Calculated properties

We ran transition-state theory on rev-vdW-DF2//r²SCAN+rVV10 on the reaction SiH2(g) + CH3* → CH2(SiH3)* (insertion in a surface bond) at a surface Si atom on otherwise H-capped (11-20) surface of the 4H polytype of SiC (a neighbouring C bears H, 1.07 nm² cell) (remark: not checked against measurements) and found that its common logarithm of the reaction rate in s⁻¹ per open site under 1 Torr of reactant gas at 1100 °C is 1.9, its common logarithm of the reaction rate in s⁻¹ per open site under 1 Torr of reactant gas at 1350 °C is 2.2, its common logarithm of the reaction rate in s⁻¹ per open site under 1 Torr of reactant gas at 1600 °C is 2.4 and its decadic logarithm of the unimolecular rate constant (s⁻¹) for reaction of the adsorbed complex at 1100 °C is 10.3. We ran transition-state theory on r²SCAN+rVV10 with PBEsol's prefactor on a single Mn atom adsorbed on W(211) (remark: this method missed its lab check on barriers; the slab's magnetism may be an artefact) and found that its surface-diffusion hop rate per path, second-lowest-barrier direction, 25 °C is 4.2e-11 s⁻¹, its surface-diffusion hop rate per path, second-lowest-barrier direction, 100 °C is 1.8e-06 s⁻¹, its surface-diffusion hop rate per path, second-lowest-barrier direction, 250 °C is 0.33 s⁻¹ and its surface-diffusion hop rate per path, second-lowest-barrier direction, 400 °C is 280 s⁻¹. We ran r²SCAN + harmonic transition-state theory on migration of the I interstitial in Si2Ti (Fddd, orthorhombic) (at rest I takes a site of Si and pushes that atom out, with a the shortest axis and c the longest, in the slowest direction, along [010]) (remark: not checked against measurements; the small cell strains the interstitial, raising its energy; the small cell strains the saddle, raising its energy; one saddle of the network is mostly a move of host atoms, with an assumed prefactor; one hop wasn't confirmed by a DFT saddle, so a barrier may be higher; most of the impurity would be trapped at vacancies, so a measured diffusivity would be lower) and found that its log₁₀ D (D in m²/s) at 100 °C is -49.2, its log₁₀ D (D in m²/s) at 400 °C is -30.5, its log₁₀ D (D in m²/s) at 800 °C is -21.8, its Arrhenius activation energy E_a of diffusion at 400 °C is 3.11 eV and its common logarithm of the diffusion frequency factor D₀ in m²/s at 400 °C is -7.2. We ran rev-vdW-DF2 on the band of the Si-H stretch of SiH bonded to two Ge and Si (one mode per cell) at the reacting site after the step BH3(g) → BH2* + H* (at the two atoms of one dimer (bare Si and bare Si)) on clean Si0.5Ge0.5(001)-2×1 (2.5 nm² cell) (remark: not checked against measurements; the product may have lower forms) and found that its IR intensity per cell with the field normal to the surface is 7.0 km/mol. We ran harmonic transition-state theory on RPBE//rev-vdW-DF2 on CH3CH2OH* → CH2CH2OH* + H* on acac-precovered Ir(111) (3.1 acac/nm²) (1.61 nm² cell, acac: acetylacetonate) (remark: the layer has a lower arrangement that the search missed; the layer rearranges into a higher form than its reference, and a lower one may exist; the search may have missed a lower arrangement of the layer; the reactant is unbound in this method, so this means little) and found that its log10(k_1/s⁻¹), forward step, T = 200 °C is 0.0, its log10(k_1/s⁻¹), forward step, T = 300 °C is 2.1 and its log10(k_1/s⁻¹), forward step, T = 400 °C is 3.6. When CdTe (F-43m) at a substitutional As doping level of 2.3×10²⁰ cm⁻³ (Te-site dopant fraction x = 1.56%) (periodic array of neutral dopants, at the undoped r2SCAN+rVV10 lattice, no spin-orbit coupling) is calculated with TASK on r²SCAN geometries (remark: the same calculation in HSE06 missed its lab check), the calculated dopant-induced band-gap change ΔE_g between host-derived band edges is -0.050 eV. We ran r²SCAN+rVV10 on one V atom on free-standing monolayer GaS with one S vacancy in the upper face (where it lands from above, in a periodic sheet of 63 atoms) and found that its highest occupied level relative to vacuum on the atom side is -5.20 eV and its LUMO energy relative to the vacuum level on the atom's side is -4.25 eV. When V_O near the SiO2/4H-SiC interface, polar (0001) and (000-1) faces (5.2 Å into the amorphous SiO2 from interface 1, the Si face, (0001), of 4H-SiC against SiO2, total charge 0, reaction: Si-Si + NH3 → Si-NH2 + H-Si) is calculated with HSE06 hybrid DFT (remark: one path at one site in one model; an end point may not be fully relaxed; not checked against measurements), the E_a,rev is 2.30 eV.